CuAu-ordered AlGaAs2 | HSE06@PBE | calculated energy gap 1.8 eV
α-KHF2 (I4/mcm), at 8 GPa | GW (G0W0 from PBE) | calculated energy gap 12.0 eV
rhombohedral NaN3, starting from the R-3m structure | HSEsol | calculated energy gap 5.3 eV
cubic diamond (C), (001)-plane biaxial strain: +2%, cell clamped out of plane | revPBE | calculated energy gap 3.6 eV [experiment: unstrained C (diamond, Fd-3m): band gap 5.48 eV (CVD)]